DFT results

Crystal & Case & Theory & Remark & Result \\
\hline
α-cristobalite SiO2(101) with a single-silanol density of 4.9 nm⁻² & band of the Si-O stretch of OH bonded to Si (mixed with the motion of the slab's own bonds; the higher in wavenumber of 2 such; one mode per cell) at the reacting site after the step O-H* + Mo(NtBu)2(NMe2)2 → O-Mo(NtBu)2(NMe2)* + HNMe2, simulation cell of 1.6 nm² & rev-vdW-DF2 & such values missed their lab check in r2SCAN+rVV10; the product may have lower forms & harmonic frequency 920 cm-1 \\
pristine Si(001)(2×1) & band of the rock of BH2 bonded to two Ge (one mode per cell) at the reacting site after the step BH3(g) → BH2* + H* (at the two atoms of one dimer (bare Ge and bare Ge)), simulation cell of 2.4 nm² & r2SCAN+rVV10 & the product may have lower forms & harmonic frequency 598 cm-1; harmonic frequency with H replaced by D 454 cm-1 \\